r²SCAN gives the (100) facet of copper titanium telluride (Cu₄TiTe₄) (P4̄3m) (remark: may be polar) a γ_surf of 0.92 J/m^2.

r²SCAN predicts that the (101̄1) facet of cesium lanthanum selenide (CsLaSe₂) (R3̄m) has a γ_surf of 0.44 J/m^2.